Calculations on a C atom (bonded to 3 H and C; one of 2 alike) of intact adsorbed acetone on (0001) face of ruthenium with 25% of its hcp hollows filled by oxygen in a 2×2 superstructure (coverage 0.99 × 10¹⁴ cm⁻²) with r²SCAN ΔSCF on r²SCAN+rVV10 geometries yield a C 1s core-level binding energy relative to EF (calibrated against one experimental peak) of 284.99 eV.

Calculations on a C atom (in C2H5F4W; bonded to 3 H and C) of the adsorbed product of the step O-WF5* + BEt3 → O-WEtF4* + BEt2F (earlier: WF6 binds at O-H and loses F as HF) on OH-terminated α-cristobalite SiO2(101) bearing 4.9 single Si–OH groups per square nanometer (coverage 0.61 × 10¹⁴ cm⁻²) with PBEsol ΔSCF on r²SCAN+rVV10 geometries (remark: its lab check passed, but had no case like this; the product may have lower forms) yield a C 1s binding energy (referenced to the vacuum level of the adsorbate-free surface, calibrated to one measured line) of 290.15 eV.

With PBEsol ΔSCF on r²SCAN+rVV10 geometries, we obtain for a C atom (in C2H6Ga; bonded to 3 H and Ga, and to Mo of the surface) of the adsorbed product of the step GaMe3 → GaMe2* + Me* on clean (110) surface of molybdenum (coverage 0.89 × 10¹⁴ cm⁻²) (remark: its lab check passed, but had no case like this; the product may have lower forms) a C 1s core-level binding energy relative to EF (calibrated against one experimental peak) of 283.53 eV.

With r²SCAN ΔSCF on r²SCAN+rVV10 geometries, we obtain for a C atom (in C2H5O; bonded to 2 H, O and C) of reacted Si(OEt)4 (split into C6H15O3Si (on Si) and C2H5O (on Si)) on bare Si(100), with buckled dimers (p(2×2)) (coverage 0.85 per nm²) (remark: its lab check passed, but had no case like this; other products may be lower) a C 1s binding energy (referenced to the vacuum level of the adsorbate-free surface, calibrated to one measured line) of 291.60 eV.